At the DFT-r2SCAN level, Ca2Ga6Al [P-3m1] shows an ε2 at 0.5 eV excluding the intraband (Drude) term of 102, an ε2 at 0.75 eV excluding the intraband (Drude) term of 85, an ε2 at 1 eV excluding the intraband (Drude) term of 54, an ε2 at 1.25 eV excluding the intraband (Drude) term of 36, an ε2 at 1.5 eV excluding the intraband (Drude) term of 33 and an ε2 at 2 eV excluding the intraband (Drude) term of 30. At the DFT-r2SCAN level, Hf4ZnIn2 [No. 65] shows a σ_abs/V for a small spherical nanoparticle in water at λ = 400–700 nm of 11 μm²/μm³ and a σ_abs/V for a small spherical nanoparticle in water at λ = 700–1350 nm of 4.6 μm²/μm³. According to DFT-r2SCAN, PuGeF7 [No. 4] has a m*_DOS (electrons) of 27 m_0, an effective conduction band density of states (300 K) of 3.5e+21 per cm³, an energy distance to the next-lowest conduction band with the same spin orientation of 0.00 eV, a separation between Ec↑ and Ec↓ of 1.56 eV, a hole density-of-states effective mass of 30 m_0 and a valence-band effective DOS at room temperature of 4e+21 per cm³. According to DFT-r2SCAN, La3WO6(BO3) [P63] has an average Bader volume of La of 18.0 Å^3, an average Bader volume of W of 9.2 Å^3, an average Bader volume of B of 1.5 Å^3 and an average Bader volume of O of 13.9 Å^3.